hafnon (HfSiO$_4$), substitutional B impurity at the Si site neighboring a Si-on-Hf antisite, net charge -2, electron spin 1/2, roughly Cs local symmetry by DD-PBE0 on HSE06 geometries => total spin population on the B atoms 0.00 electrons, total spin population on the Hf atoms 0.01 electrons, total spin population on the O atoms 0.36 electrons, total spin population on the Si atoms 0.63 electrons
h-BN, substitutional Mg impurity at the B site neighboring a substitutional O impurity at the N site, S = 1/2 center of roughly Cs symmetry in charge state +1, lattice constants from experiment by HSE06 => total spin population on the B atoms 0.03 electrons, total spin population on the Mg atoms 0.00 electrons, total spin population on the N atoms 0.98 electrons, total spin population on the O atoms 0.00 electrons